Simulation summary

formula	symmetry	case	method	formation energy [eV]
Ag6MgF12	R-3, No. 148	neutral missing Ag atom, Ag-rich chemical potentials	r2SCAN+rVV10	1.72